Calculated properties

GGA-PBEsol gives Ga substituting for Sb (site 3 of 3) in La4Ni3Sb8 (Fmm2) (substitution level 1/16) a substitutional energy of 0.70 eV.